Simulation summary

HSE12s run on (010) IrNi5Zn6 surface in Cmmm, film thickness 6.1 Å (remark: doubtful: it includes the strain energy of another functional's geometry) finished: surface energy per unit area = 1.64 J/m^2
GGA-PBEsol run on (11-20) Sc2In2S surface in R-3m, film thickness 5.2 Å finished: surface energy per unit area = 1.02 J/m^2